Simulation summary

formula; method; remark; reaction energy (each species adsorbed separately) [eV]
Si(CH₃)₃* dissociation into Si(CH₃)₂* and CH₃* on Ni(111); RPBE//rev-vdW-DF2; not checked against measurements; -0.02